[DFT (PBEsol)] Ba₂TaZrO₆ (space group P4/mmm), at 2.5 GPa: volumetric strain = -1.360 %
[PBE+D3(BJ)] Mg₂PI (space group R3m), cell parameters taken from Mg₂AsI (remark: without LO-TO splitting): top zone-centre optical mode = 405 1/cm
[r2SCAN+D3(BJ)] CdSn₃O₄ (space group Pmm2): unit-cell parameter a = 3.759 angstrom, lattice constant b = 7.688 angstrom, unit-cell parameter c = 4.652 angstrom, ρ = 6.578 g/cc, mean nearest-neighbour distance = 2.172 angstrom, shortest Cd–X distance (X in the first shell) = 2.216 angstrom
[LDA (VWN)] W₃TaSi₅ (space group Cm): electronic density of states near the Fermi level (within about 0.2 eV) = 0.378 states/eV per atom
[PBE+U] CdFeNbO₅ (space group C2/c): magnetic moment per atom = 0.0 Bohr magnetons per atom
[DFT (PBEsol)] Al₂O₃ (space group P4̄m2): minimum optical phonon frequency ω_min at the Γ point (imaginary modes negative) = -257.6 1/cm
[r2SCAN+D3(BJ)] β-MgCl₂ (remark: without LO-TO splitting): top zone-centre optical mode = 352 1/cm
[PET-OMat-S (machine-learned potential)] Sn₆SSe₅ (space group C2/m): bulk modulus B_0 = 48 GPa
[RPBE] ScBiFe₂O₆ (space group R3), ferromagnetic: largest single-site spin moment (m_max) = 3.893 μ_B
[PET-OMat-S (machine-learned potential)] Sr₂AlSbO₆ (space group Fm3̄m), under uniaxial strain of +1.5% in the [110] direction: atomic volume = 12 A^3/atom
[DFT (PBE)] Cs₂AuInI₆ (space group P4/mmm): atomic volume = 43 A^3/atom
[MACE-MPA-0 (machine-learned potential)] Sn₅Te₄ (space group I4/mmm): atomic volume = 34 A^3/atom
[DFT (PBEsol)] TiSi (space group Cmmm), +2.4% equibiaxial strain in (100): electronic density of states near the Fermi level (within about 0.2 eV) = 0.586 states/eV per atom, energy relative to the unstrained structure = 9.017 meV per atom, avg. in-plane stress (+ = tension) = 4.281 GPa
[HSE03] cubic BaTiO₃ (space group Pm3̄m), +1% equibiaxial strain in (001): theoretical band gap E_g = 2.7 eV [measured: unstrained BaTiO3 (Pm-3m): band gap = 3.41 eV (thermal gap from high-temperature equilibrium conductivity (above 600 C), conductivity minimum vs PO2)]
[DFT-LDA] PbHgS₂ (space group P3m1): atomic volume = 28 A^3/atom
[BLYP] Mg₂FeO₆, isolated sheet: magnetic moment per atom = 0.0 Bohr magnetons per atom